[evGW@r²SCAN] Sb4Se4BrCl3 [P3m1], -1.2% uniaxial strain along [1-100]: computed band gap = 1.6 eV
[HSE06+D3] Al4SeS3Cl4 [P3m1]: volume = 25 Å³/atom
[PBEsol] InY4Ga3 [P4/mmm]: bulk modulus = 69 GPa
[r2SCAN] ScAlN2 (scandium aluminum nitride) [R-3m], external pressure of 12 GPa: lattice constant a = 2.993 Å, lattice constant c = 14.55 Å, density = 4.411 g/cm³, mean distance to the nearest neighbour = 2.083 Å, shortest distance from N to its first shell of neighbours = 2.052 Å, longest distance from N to its first shell of neighbours = 2.173 Å
[rVV10] Mo3S3SeTe2 [Cm]: hole mass (harmonic mean over directions) = 1.029 m_e
[HSE06] LaSc2Ga2 [I4/mmm]: elastic constant C33 = 143.9 GPa, elastic constant C44 = 50.02 GPa, Poisson's ratio (Hill average) = 0.247, longitudinal speed of sound in a polycrystal = 4.887 km/s, transverse speed of sound in a polycrystal = 2.833 km/s, elastic Debye temperature = 323.0 K
[PET-OMAD-S+D3(BJ) (machine-learned potential)] Ga2AlNP2 [Imm2], (001) in-plane biaxial strain of -2%: energy relative to the unstrained cell = 6.123 meV/atom, mean in-plane stress, positive in tension = -3.007 GPa
[rVV10] tritin tetraoxide [P2_1/c], +1% uniaxial deformation along [001]: energy relative to the unstrained cell = 0.357 meV/atom, uniaxial stress, positive in tension = 0.701 GPa
[PBEsol] BaRuAs2 (barium ruthenium arsenide) [R-3m]: resistivity times mean free path, ρλ (in the basal plane) = 15.54 10⁻¹⁶ Ω m², resistivity times mean free path, ρλ (along c) = 62.40 10⁻¹⁶ Ω m², Poisson's ratio (Hill average) = 0.311, longitudinal speed of sound in a polycrystal = 4.236 km/s, transverse speed of sound in a polycrystal = 2.218 km/s, elastic Debye temperature = 264.0 K
[PET-OMAD-S (machine-learned potential)] HfTiS4 [Imma]: bulk modulus = 46 GPa
[r2SCAN] Si3GeSn2 [P3m1], -1.5% biaxial strain in the (0001) plane: energy relative to the unstrained cell = 5.941 meV/atom, mean in-plane stress, positive in tension = -2.519 GPa
[MS1] B3 beryllium telluride, sheared by +2.25% between the [110] and [001] axes: energy relative to the unstrained cell = 1.912 meV/atom, shear stress = 1.210 GPa
[r²SCAN+rVV10] SnGeSeTe [P2_1/m], -1% uniaxial deformation along [010]: energy relative to the unstrained cell = 0.469 meV/atom, uniaxial stress, positive in tension = -0.531 GPa
[r²SCAN+D3(BJ)] Mg2CdZnSe4 (magnesium cadmium zinc selenide) [R3m]: hole mass (harmonic mean over directions) = 0.601 m_e
[PBEsol] MgY2Ag [Fm-3m]: energy of formation = -0.2 eV/atom
[optB88-vdW] Cs2H2FBr3 [Fmm2], fixed Cs2H2FCl3 cell: lowest optical phonon at the zone centre (negative if imaginary) = -36.15 cm⁻¹